Computed values

| Formula | Case | Theory | Remark | Result |
|---|---|---|---|---|
| bare, unpassivated (0001) surface of the α polymorph of Al2O3 | Ti atom (bonded to 4 F, and to 3 O of the surface) of intact adsorbed TiF4, at a coverage of 0.73/nm² | HSE06 ΔSCF on r2SCAN+rVV10 geometries | not checked against measurements; partly dissociated, with a bond stretched by over 18%; less sure, as electrons probably drifted into a level that the hole pulls down; less sure for a transition metal in a compound | Ti 2p3/2 core-level shift with respect to Ti bound to 4 F atoms in gaseous TiF4 -2.75 eV |
| hydroxyl-covered anatase TiO2(001) with a terminal OH density of 4.7 × 10¹⁴ cm⁻² | surface Ti atom (bonded to 5 O, and to O of the adsorbate; 1.6 Å below the adsorbate-free surface's top heavy atom; one of 2 alike) beside reacted MeSO3H (split into CH3O3S (on Ti) and H (on O)), at a coverage of 0.78/nm² | PBEsol ΔSCF on r2SCAN+rVV10 geometries | its lab check passed, but had no case like this; the real surface's full reconstruction is left out; other products may be lower; less sure for a transition metal in a compound | binding energy offset of the titanium 2p3/2 photoemission peak from the substrate's own peak 0.10 eV |
| clean TiN(100) surface | surface Ti atom (bonded to H and 5 N, and to Si of the adsorbate; 0.1 Å below the adsorbate-free surface's top heavy atom) beside intact adsorbed SiH3, at a coverage of 0.86/nm² | r2SCAN ΔSCF on r2SCAN+rVV10 geometries | its lab check passed, but had no case like this | binding energy offset of the titanium 2p3/2 photoemission peak from the substrate's own peak 0.14 eV; ΔBE_initial(Ti 2p3/2) vs. substrate peak 0.24 eV; final-state contribution to the Ti 2p3/2 core-level shift relative to the substrate peak -0.10 eV |
| clean Si(100)-p(2×2) with buckled dimers | Ti atom (in C6H18N3Ti; bonded to 3 N, and to Si of the surface) of the adsorbed product of the step Ti(NMe2)4 → Ti(NMe2)3* + NMe2*, at a coverage of 0.85/nm² | HSE06 ΔSCF on r2SCAN+rVV10 geometries | not checked against measurements; the product may have lower forms; less sure, as electrons probably drifted into a level that the hole pulls down; less sure for a transition metal in a compound | core-level Ti 2p3/2 binding-energy shift (relative to Ti bonded to 4 N in gaseous Ti(NMe2)4) -0.07 eV |
| bare Cu(111) slab | Ti atom (in C4H12N2Ti; bonded to 2 N, and to 4 Cu of the surface) of the adsorbed product of the step Ti(NMe2)3* → Ti(NMe2)2* + NMe2* (earlier: Ti(NMe2)4 dissociates at its bond to NMe2), at a coverage of 1.14/nm² | PBEsol ΔSCF on r2SCAN+rVV10 geometries | not checked against measurements; the product may have lower forms; less sure for a transition metal in a compound | core-level Ti 2p3/2 binding-energy shift (relative to Ti bonded to 4 N in gaseous Ti(NMe2)4, after adding the adsorbate-free surface's work function) -0.66 eV |
| clean C54-TiSi2(001) | surface Ti atom (bonded to 8 Si, and to N of the adsorbate; 0.1 Å below the adsorbate-free surface's top heavy atom) beside intact adsorbed NH, at a coverage of 0.64/nm² | PBEsol ΔSCF on r2SCAN+rVV10 geometries | its lab check passed, but had no case like this; the thin slab distorts; the surface is metastable, as it has a lower form | binding energy offset of the titanium 2p3/2 photoemission peak from the substrate's own peak 0.44 eV |
| pristine monoclinic ZrO2(-111) | Ti atom (in Cl3Ti; bonded to 3 Cl, and to 2 O of the surface) of the adsorbed product of the step TiCl3* → TiCl2* + Cl* (earlier: TiCl4 dissociates at its bond to Cl), at a coverage of 0.75/nm² | r2SCAN ΔSCF on r2SCAN+rVV10 geometries | not checked against measurements; the product may have lower forms; less sure, as electrons probably drifted into a level that the hole pulls down; less sure for a transition metal in a compound | Ti 2p3/2 core-level shift with respect to Ti bound to 4 Cl atoms in gaseous TiCl4 -2.11 eV; screening contribution to the Ti 2p3/2 binding energy shift with respect to Ti bound to 4 Cl atoms in gaseous TiCl4 -1.30 eV |